Formula & Space group & Case & Theory & Remark & Result \\
\hline
cubic Hf$_6$In$_2$S & Fm$\bar{3}$m, cubic & zinc atom occupying an indium lattice site, 1/8 substitution & PBEsol & - & ΔE$_{sub}$ 0.97 eV \\
tetragonal MnPdP & P4/nmm, tetragonal & - & LAK & - & density of states within about 0.4 eV of the Fermi energy 0.413 states/eV per atom; spin polarization near the Fermi level -15.76 %; highest spin magnetic moment among all atomic sites 2.521 μ_B \\
triclinic In$_3$Ga$_4$As$_2$Sb$_5$ & P1, triclinic & - & N12 & - & calculated energy separation between the highest filled and lowest empty states 0.000 eV \\
ZrCu6Ga6 & Immm & Mn substituting for Cu (site 1 of 2), 16.7% Mn & HSE06 & - & density of states within about 0.4 eV of the Fermi energy 0.240 states/eV per atom; spin polarization near the Fermi level -14.82 %; total magnetic moment per cell 4.106 μ_B; highest spin magnetic moment among all atomic sites 3.987 μ_B \\
orthorhombic MgLa$_2$Zn$_4$Si$_3$ & C222, orthorhombic & lithium atom occupying a zinc lattice site (site 1 of 3), 1/12 substitution & HSE06 & - & density of states within about 0.4 eV of the Fermi energy 0.204 states/eV per atom \\
Nb3MoCo8 & P3m1 & - & HSEsol & - & density of states within about 0.4 eV of the Fermi energy 0.554 states/eV per atom; spin polarization near the Fermi level -10.31 %; highest spin magnetic moment among all atomic sites 2.162 μ_B \\
orthorhombic Zr$_2$IrPtSi$_2$(100) surface & Pmn2$_1$, orthorhombic & 7.8 Å thin film & r2SCAN & - & workfunction 4.43 eV \\
HfCuSiAs & P4/nmm & (100) surface, 7.2 Å film & r²SCAN+SOC & - & workfunction 4.65 eV \\
tetragonal HfTaSi(001) surface & I4/mmm, tetragonal & 21.7 Å thin film & r²SCAN+rVV10 & doubtful: it includes the strain energy of another functional's geometry & surface energy per unit area 2.30 J m⁻² \\
orthorhombic La$_4$Pt$_3$Au & Pmm2, orthorhombic & neutral gold-on-lanthanum antisite defect (next to 7 Pt), supercell of 32 atoms & HSE06 & - & density of states within about 0.4 eV of the Fermi energy 0.603 states/eV per atom \\
chalcopyrite AgAlS2 & I-42d & Pt substituting for Al, 1 in 10 & LDA & - & total magnetic moment per cell 3 μ_B; highest spin magnetic moment among all atomic sites 1.017 μ_B \\
hexagonal Zr$_4$AlN$_3$ & P6$_3$/mmc, hexagonal & neutral aluminum-on-nitrogen antisite defect (site 2 of 2), vs. pure elements, 48 atoms/cell & r2SCAN & - & defect formation enthalpy ΔH$_f$ 7.11 eV \\
cubic Ir$_4$InSe$_8$ & F$\bar{4}$3m, cubic & - & PBEsol & - & volume 22.8 Å³/atom \\
CaV2O5 & P21/m & - & PBE0-1/3 & - & calculated energy separation between the highest filled and lowest empty states 5.373 eV; highest spin magnetic moment among all atomic sites 0.796 μ_B \\
Cd6Te3S2Se & Cm & - & r2SCAN & - & harmonic average of the effective mass of holes over crystal directions 0.283 m_e; ΔH$_{mix}$ relative to Cd$_6$S$_5$Se (Cm) and Cd$_6$Te$_5$Se (Cm) 18.80 meV per atom \\
Hf2Rh2In & P4/mbm & (100) surface, 3.8 Å film & HSE06 & - & workfunction 4.24 eV \\